Crystal & Symmetry & Case & Method & Remark & Result \\
\hline
rhombohedral BaIrNiAu & R3m & on the lattice of BaIrNiCu & HSE12+SOC & - & calculated energy gap 0.00 eV \\
tetragonal MgAl & P4/mmm & - & HSE06 & without LO-TO splitting & top zone-centre optical mode 280 1/cm \\
orthorhombic NbWSnP & Imm2 & - & TM & - & volume 17.5 Å3/atom \\
monoclinic CdPt$_{2}$Si$_{2}$ & C2/m & on the lattice of MgPt2Si2 & PET-OMAD-S (machine-learned potential) & without LO-TO splitting & top zone-centre optical mode 415 1/cm \\
orthorhombic Fr$_{2}$CuAgTiTe$_{4}$ & C222 & - & PET-MAD-S 1.6+D3(BJ) (machine-learned potential) & without LO-TO splitting & top zone-centre optical mode 271 1/cm \\
Cu2ZnSnS4 & I-4 & +3% uniaxial strain along [001], other dimensions held & HSE12s & - & calculated energy gap 1.70 eV \\
cubic Ti$_{6}$AgIn & Pm-3 & - & r²SCAN & - & density 6.117 g cm⁻³; average distance from each atom to its closest neighbor 2.627 Å; a 5.173 Å; mean Ti–neighbor distance (14 nearest neighbors) 3.006 Å \\
FePdAl2 & P4/mmm & - & r²SCAN & - & ΔE$_{f}$ -0.57 eV atom⁻¹ \\
cubic YZrZn$_{2}$ & Fm-3m & - & WC & - & ΔE$_{f}$ -0.23 eV atom⁻¹ \\
rhombohedral NbMo$_{2}$C$_{2}$ & R-3m & - & r²SCAN+SOC & - & volume 12.0 Å3/atom \\
rhombohedral Lu$_{2}$OSeF$_{2}$ & R-3m & - & PBEsol & - & volume 14.5 Å3/atom \\
monoclinic AlGaS$_{2}$Te & Cc & - & r²SCAN+D4 & - & electron effective mass 0.40 m0 \\
tetragonal CaAgCuSi$_{2}$ & I-4m2 & - & HISS & - & bulk modulus B 86 GPa \\
tetragonal CsBe$_{4}$P$_{3}$ & P4/mmm & - & LDA & - & volume 16.1 Å3/atom \\
tetragonal Nb$_{2}$CuSn & P4/mmm & - & HSE12s & without LO-TO splitting & top zone-centre optical mode 255 1/cm \\
monoclinic Rh$_{3}$PdPt$_{2}$O$_{6}$ & C2/m & - & PBEsol+DMFT & - & largest local d moment surviving at long times in the paramagnet 0.098 μ_B; maximum instantaneous local moment of a d shell 1.030 μ_B; quasi-particle mass in units of the bare band mass 1.067 \\